{"formula": "CuCd₂InS₄", "sg": "Cm", "xc": "SCAN", "ΔHf [eV atom⁻¹]": -0.7}